First-principles data

GAM predicts that C1 Hf2 N3 Zr2 (Cmmm, orthorhombic) has an E_f of -0.90 eV atom⁻¹.

r2SCAN predicts that Cd1 Hg3 Se1 Te3 (Amm2, orthorhombic) has an E_f of -0.30 eV atom⁻¹.

HSE06 gives Be1 Te5 Zn4 (R3m, rhombohedral) (remark: doubtful: it includes the strain energy of another functional's geometry) an E_f of -0.56 eV atom⁻¹.

HSE06 gives As2 Be2 Bi1 Ge2 P1 (C2, monoclinic) an E_f of -0.13 eV atom⁻¹.

optB88-vdW predicts that Au2 Se1 Sn1 Te3 Zn1 (Cm, monoclinic) (remark: doubtful: it includes the strain energy of another functional's geometry) has an E_f of -0.13 eV atom⁻¹.

PBEsol predicts that Ba2CaTe3 (P-3m1) has an E_f of -1.73 eV atom⁻¹.

PBEsol gives Al7 N2 P5 (R3m, rhombohedral) an E_f of -0.57 eV atom⁻¹.

r2SCAN predicts that CsSnCl3 (cesium tin chloride) (Pnma, orthorhombic) has an E_f of -1.65 eV atom⁻¹.

PBEsol gives Br12 Cs3 Pb4 Rb1 (Pm, monoclinic) an E_f of -1.42 eV atom⁻¹.

SevenNet-l3i5 (machine-learned potential) gives Al2 Ga1 Ir2 Pd1 Ti3 (Amm2, orthorhombic) an E_f of -0.82 eV atom⁻¹.

vdW-DF predicts that Au1 Cu1 Na2 Te2 (P-6m2, hexagonal) (remark: doubtful: it includes the strain energy of another functional's geometry) has an E_f of -0.47 eV atom⁻¹.

PET-MAD-S 1.6 (machine-learned potential) predicts that Cd5 S2 Te3 (Imm2, orthorhombic) has an E_f of -0.65 eV atom⁻¹.

r2SCAN gives Al1 As4 Ga2 In1 (Amm2, orthorhombic) an E_f of -0.46 eV atom⁻¹.

PBEsol+SOC gives Li2BaSnTe2Se2 (Fmm2) (remark: doubtful: it includes the strain energy of another functional's geometry) an E_f of -1.02 eV atom⁻¹.

LDA gives MgCd4S2Se3 (R3m) (remark: doubtful: it includes the strain energy of another functional's geometry) an E_f of -0.73 eV atom⁻¹.

r2SCAN+rVV10 gives In1 Rh1 (P213, cubic) (remark: doubtful: it includes the strain energy of another functional's geometry) an E_f of -0.39 eV atom⁻¹.

LAK predicts that Bi1 Br3 Cl3 Hg1 Rb1 (P1, triclinic) (remark: doubtful: it includes the strain energy of another functional's geometry) has an E_f of -1.22 eV atom⁻¹.

PBEsol gives CaMg2Cu4 (I4/mmm) an E_f of -0.05 eV atom⁻¹.

LDA gives Sn2GeSi (Fmm2) (remark: doubtful: it includes the strain energy of another functional's geometry) an E_f of 0.20 eV atom⁻¹.

r2SCAN predicts that Cs1 In1 S2 (R-3m, rhombohedral) has an E_f of -1.07 eV atom⁻¹.

optB88-vdW gives CrCo8 (I4/mmm) (remark: doubtful: it includes the strain energy of another functional's geometry) an E_f of 0.04 eV atom⁻¹.

r2SCAN gives Cs1 Ir3 O6 Rb2 (Cm, monoclinic) an E_f of -0.97 eV atom⁻¹.

optB88-vdW predicts that Ga3AlN3Sb (R3m) (remark: doubtful: it includes the strain energy of another functional's geometry) has an E_f of -0.17 eV atom⁻¹.

LDA gives Ag1 Sn2 (Fm-3m, cubic) an E_f of 0.00 eV atom⁻¹.